Simulation summary

According to r2SCAN+D4, AsTe2 (space group P21/c) has a modulus of rigidity (G) of 11 GPa and an E-modulus of 27 GPa.
At the DFT (r2SCAN) level, Ba2HgTaO6 (space group Fm-3m) shows a modulus of rigidity (G) of 29 GPa and an E-modulus of 81 GPa.
According to DFT (r2SCAN), Sc3Ga4O10 (space group R-3m) has a modulus of rigidity (G) of 56 GPa and an E-modulus of 142 GPa.
According to DFT (r2SCAN), Ag2MgSnS4 (space group I-4) has a modulus of rigidity (G) of 15 GPa and an E-modulus of 41 GPa.
According to r2SCAN+rVV10, LiInTe2 (space group Pmc21) has a modulus of rigidity (G) of 11 GPa and an E-modulus of 30 GPa.
According to r2SCAN+U, MoO(SO4) (space group P4/n) has a modulus of rigidity (G) of 66 GPa and an E-modulus of 158 GPa.
At the DFT (r2SCAN) level, Tl2Pb2O3 (space group C2/c) shows a modulus of rigidity (G) of 11 GPa and an E-modulus of 28 GPa.
At the DFT (r2SCAN) level, Sc2ON (space group P4/nmm) shows a modulus of rigidity (G) of 144 GPa and an E-modulus of 348 GPa.
According to DFT (r2SCAN), VIrGe (space group F-43m) has a modulus of rigidity (G) of 74 GPa and an E-modulus of 198 GPa.
According to DFT (r2SCAN), B5PS (space group P63mc) has a modulus of rigidity (G) of 131 GPa and an E-modulus of 305 GPa.
At the DFT (r2SCAN) level, HoS2 (space group P-1) shows a modulus of rigidity (G) of 28 GPa and an E-modulus of 70 GPa.
According to r2SCAN+rVV10, MgGe3Se4 (space group R3m) has a modulus of rigidity (G) of 33 GPa and an E-modulus of 80 GPa.
According to r2SCAN+rVV10, Sn2Sb2Se5 (space group P-3m1) has a modulus of rigidity (G) of 24 GPa and an E-modulus of 61 GPa.
According to r2SCAN+U, B-V2O5 has a modulus of rigidity (G) of 65 GPa and an E-modulus of 169 GPa.
According to DFT (r2SCAN), ScAl3O6 (space group Cm) has a modulus of rigidity (G) of 93 GPa and an E-modulus of 238 GPa.
At the DFT (r2SCAN) level, ThMnB4 (space group Pbam) shows a modulus of rigidity (G) of 164 GPa and an E-modulus of 375 GPa.
At the DFT (r2SCAN) level, Tc7Ir (space group P-6m2) shows a modulus of rigidity (G) of 172 GPa and an E-modulus of 441 GPa.
According to DFT (r2SCAN), Sc3Ni2Os4 (space group C2/m) has a modulus of rigidity (G) of 79 GPa and an E-modulus of 211 GPa.
According to DFT (r2SCAN), Cs4BiSb3 (space group P-1) has a modulus of rigidity (G) of 4 GPa and an E-modulus of 12 GPa.
According to DFT (PBEsol), CaLaH5 (space group P4/mmm) has a modulus of rigidity (G) of 45 GPa and an E-modulus of 110 GPa.
According to r2SCAN+rVV10, PdTa2O6 (space group Immm) has a modulus of rigidity (G) of 103 GPa and an E-modulus of 268 GPa.
At the r2SCAN+rVV10 level, CaNiCo2O6 (space group Pnma) shows a modulus of rigidity (G) of 105 GPa and an E-modulus of 264 GPa.
According to r2SCAN+rVV10, RbKSi6As6 (space group Pmc21) has a modulus of rigidity (G) of 21 GPa and an E-modulus of 52 GPa.
According to DFT (r2SCAN), K5Fe8S10 (space group I4/m) has a modulus of rigidity (G) of 22 GPa and an E-modulus of 56 GPa.
According to r2SCAN+rVV10, GaRe2Se5 (space group P-1) has a modulus of rigidity (G) of 21 GPa and an E-modulus of 55 GPa.
According to r2SCAN+U, CuBO2 (space group I-4m2) has a modulus of rigidity (G) of 78 GPa and an E-modulus of 209 GPa.
According to r2SCAN+rVV10, Cu2Se (space group P21/c) has a modulus of rigidity (G) of 22 GPa and an E-modulus of 57 GPa.
At the DFT (r2SCAN) level, FrH (space group Fm-3m) shows a modulus of rigidity (G) of 7 GPa and an E-modulus of 16 GPa.
According to r2SCAN+rVV10, alpha-PbO2-type TiO2 has a modulus of rigidity (G) of 96 GPa and an E-modulus of 253 GPa. Experimentally, TiO2 (phase not stated) has a Young's modulus of 290 GPa (ceramic). Experimentally, TiO2 (rutile, P42/mnm) has a shear modulus of 112.4 GPa (298 K, isotropic average).
According to DFT (r2SCAN), LiCu2Si3P3S3 (space group P31m) has a modulus of rigidity (G) of 45 GPa and an E-modulus of 114 GPa.
According to DFT (r2SCAN), TaPtGa (space group P63/mmc) has a modulus of rigidity (G) of 69 GPa and an E-modulus of 188 GPa.
At the DFT (r2SCAN) level, KNb3C2S2 (space group P63/mmc) shows a modulus of rigidity (G) of 70 GPa and an E-modulus of 178 GPa.